| compound | symmetry | method | result |
|---|---|---|---|
| Ni2GaAlS5 | P-3m1 | r²SCAN+rVV10 | computed smallest valence-to-conduction band separation at the same k-point 1.21 eV |
| LiBa3Sc2GaAs2O5 | I-4m2 | r²SCANh | computed smallest valence-to-conduction band separation at the same k-point 1.62 eV; mass per unit volume 5.39 g/cm³; decomposition energy (negative if stable) -2 meV atom⁻¹ |